{"formula": "SrSiB₂O₆(10-14) surface", "sg": "No. 148", "xc": "r²SCAN+rVV10", "ionization potential (semilocal DFT) [eV]": 7.30, "CBM depth below vacuum (semi-local functional) [eV]": 0.96}